Calculated properties

intermetallic AgLi (space group #166) / DFT (PBEsol) / ρ0λ along c: 9.473 10⁻¹⁶ Ω m²